Within r2SCAN, Cr at the Σ11 (113)[1-10] symmetric tilt grain boundary in bcc Mo (one solute atom per 0.99 nm²) (remark: not checked against measurements) is found to have a free surface segregation energy E_seg (bulk Mo substitutional reference, as-cleaved solute site, exothermic negative) of -0.67 eV.